Computed values

Formula & System & Functional & Remark & Result \\
\hline
the gas-phase protolysis Si(CH3)2(N(CH3)2)(OCH3) + CH3OH → Si(CH3)(N(CH3)2)(OCH3)2 + CH4 & - & ωB97M-V//ωB97X-D3(BJ) & - & Eckart tunneling coefficient of the highest-lying transition state at 100 °C 1.8; Eckart tunneling coefficient of the highest-lying transition state at 200 °C 1.4; Eckart tunneling coefficient of the highest-lying transition state at 300 °C 1.3; Eckart tunneling coefficient of the highest-lying transition state at 400 °C 1.2 \\
gas-phase reaction Hf(CH3)2Cp2 + cyclo[OSiH2OSiH2OSiH2OSiH2] → Hf(OSiH2OSiH2OSiH2OSiH2(cyclo[CHCHCHCHCH]))(CH3)2Cp & second reactant: a molecular model of a siloxane ring of four Si; surface modeled: silica & ωB97M-V//ωB97X-D3(BJ) & another of the model's groups binds in the highest saddle, which may lie too low & Eckart tunneling coefficient of the highest-lying transition state at 100 °C 1; Eckart tunneling coefficient of the highest-lying transition state at 200 °C 1; Eckart tunneling coefficient of the highest-lying transition state at 300 °C 1; Eckart tunneling coefficient of the highest-lying transition state at 400 °C 1 \\
homogeneous gas reaction Ga(C2H5)3 + O → Ga(C2H4)(C2H5)2 + OH (abstraction by O) & - & ωB97M-V//ωB97X-D3(BJ) & - & Eckart tunneling coefficient of the highest-lying transition state at 100 °C 1; Eckart tunneling coefficient of the highest-lying transition state at 200 °C 1; Eckart tunneling coefficient of the highest-lying transition state at 300 °C 1; Eckart tunneling coefficient of the highest-lying transition state at 400 °C 1 \\
the gas-phase ligand exchange WH(O)F3 + AlH3 → WH2(O)F2 + AlH2F & - & ωB97M-V//ωB97X-D3(BJ) (ωB97X-V for some structures) & - & Eckart tunneling coefficient of the highest-lying transition state at 100 °C 1; Eckart tunneling coefficient of the highest-lying transition state at 200 °C 1; Eckart tunneling coefficient of the highest-lying transition state at 300 °C 1; Eckart tunneling coefficient of the highest-lying transition state at 400 °C 1 \\
gas-phase abstraction pathway from GeCl2 + SiCl3 to GeCl + SiCl4 & - & ωB97M-V//ωB97X-D3(BJ) & - & Eckart tunneling coefficient of the highest-lying transition state at 100 °C 1; Eckart tunneling coefficient of the highest-lying transition state at 200 °C 1; Eckart tunneling coefficient of the highest-lying transition state at 300 °C 1; Eckart tunneling coefficient of the highest-lying transition state at 400 °C 1 \\
reaction of GaClF2 with HCl to form GaCl2F and HF in the gas phase & - & ωB97M-V//ωB97X-D3(BJ) & - & Eckart tunneling coefficient of the highest-lying transition state at 100 °C 1; Eckart tunneling coefficient of the highest-lying transition state at 200 °C 1; Eckart tunneling coefficient of the highest-lying transition state at 300 °C 1; Eckart tunneling coefficient of the highest-lying transition state at 400 °C 1 \\
reaction of AlCl2F with HF to form AlClF2 and HCl in the gas phase & - & ωB97M-V//ωB97X-D3(BJ) & - & Eckart tunneling coefficient of the highest-lying transition state at 100 °C 1; Eckart tunneling coefficient of the highest-lying transition state at 200 °C 1; Eckart tunneling coefficient of the highest-lying transition state at 300 °C 1; Eckart tunneling coefficient of the highest-lying transition state at 400 °C 1 \\
vapor-phase oxidative addition (OA) step RhCl(CO) + HF → RhHClF(CO) & - & ωB97M-V//ωB97X-D3(BJ) & - & Eckart-barrier tunneling enhancement factor at the highest saddle point of the singlet route at 100 °C 2.2; Eckart-barrier tunneling enhancement factor at the highest saddle point of the singlet route at 200 °C 1.6; Eckart-barrier tunneling enhancement factor at the highest saddle point of the singlet route at 300 °C 1.4; Eckart-barrier tunneling enhancement factor at the highest saddle point of the singlet route at 400 °C 1.3 \\
the gas-phase protolysis SiF4 + CH3CH(CH3)OH → SiF3OCH(CH3)2 + HF & - & ωB97M-V//ωB97X-D3(BJ) & - & Eckart tunneling coefficient of the highest-lying transition state at 100 °C 1.5; Eckart tunneling coefficient of the highest-lying transition state at 200 °C 1.3; Eckart tunneling coefficient of the highest-lying transition state at 300 °C 1.2; Eckart tunneling coefficient of the highest-lying transition state at 400 °C 1.1 \\
the gas-phase protolysis Pt(CH3)I(CO)2 + HI → PtI2(CO)2 + CH4 & - & ωB97M-V//ωB97X-D3(BJ) & - & Eckart tunneling coefficient of the highest-lying transition state at 100 °C 2.2; Eckart tunneling coefficient of the highest-lying transition state at 200 °C 1.6; Eckart tunneling coefficient of the highest-lying transition state at 300 °C 1.4; Eckart tunneling coefficient of the highest-lying transition state at 400 °C 1.2 \\
reaction of Ta(CH3)(NH2)2Cl2 with NH3 to form Ta(NH2)3Cl2 and CH4 in the gas phase & - & ωB97M-V//ωB97X-D3(BJ) & - & Eckart tunneling coefficient of the highest-lying transition state at 100 °C 4.3; Eckart tunneling coefficient of the highest-lying transition state at 200 °C 2.3; Eckart tunneling coefficient of the highest-lying transition state at 300 °C 1.8; Eckart tunneling coefficient of the highest-lying transition state at 400 °C 1.5 \\
ligand redistribution SiBr4(g) + AlI3(g) → SiBr3I(g) + AlBrI2(g) & - & ωB97M-V//ωB97X-D3(BJ) & - & Eckart tunneling coefficient of the highest-lying transition state at 100 °C 1; Eckart tunneling coefficient of the highest-lying transition state at 200 °C 1; Eckart tunneling coefficient of the highest-lying transition state at 300 °C 1; Eckart tunneling coefficient of the highest-lying transition state at 400 °C 1 \\
gas-phase abstraction MoHCp(CO)3 + CH3 → MoCp(CO)3 + CH4 & - & ωB97M-V//ωB97X-D3(BJ) & - & Eckart tunneling coefficient of the highest-lying transition state at 100 °C 1; Eckart tunneling coefficient of the highest-lying transition state at 200 °C 1; Eckart tunneling coefficient of the highest-lying transition state at 300 °C 1; Eckart tunneling coefficient of the highest-lying transition state at 400 °C 1 \\
ligand redistribution HfF4(g) + BCl3(g) → HfClF3(g) + BCl2F(g) & - & ωB97M-V//ωB97X-D3(BJ) & - & Eckart tunneling coefficient of the highest-lying transition state at 100 °C 1; Eckart tunneling coefficient of the highest-lying transition state at 200 °C 1; Eckart tunneling coefficient of the highest-lying transition state at 300 °C 1; Eckart tunneling coefficient of the highest-lying transition state at 400 °C 1 \\
gas-phase oxidative addition Ru(Me-amd)2(CO) + CH3CH2I → Ru(Me-amd)2(C2H5)I(CO) & Me-amd: N,N'-dimethylacetamidinate & ωB97M-V//ωB97X-D3(BJ) & - & Eckart tunneling coefficient of the highest-lying transition state at 100 °C 1.1; Eckart tunneling coefficient of the highest-lying transition state at 200 °C 1; Eckart tunneling coefficient of the highest-lying transition state at 300 °C 1; Eckart tunneling coefficient of the highest-lying transition state at 400 °C 1 \\
gas-phase abstraction Cu(Me-amd) + O → Cu(CH3NC(CH2)NCH3) + OH & Me-amd: N,N'-dimethylacetamidinate & ωB97M-V//ωB97X-D3(BJ) & - & Eckart tunneling coefficient of the highest-lying transition state at 100 °C 1; Eckart tunneling coefficient of the highest-lying transition state at 200 °C 1; Eckart tunneling coefficient of the highest-lying transition state at 300 °C 1; Eckart tunneling coefficient of the highest-lying transition state at 400 °C 1 \\